First-principles data

1. In5AlSb6 (P-4m2): LDA average volume per atom 33 Å³/atom
2. orthorhombic HfTaGe (Ima2): MACE-MPA-0 (machine-learned potential) average volume per atom 18 Å³/atom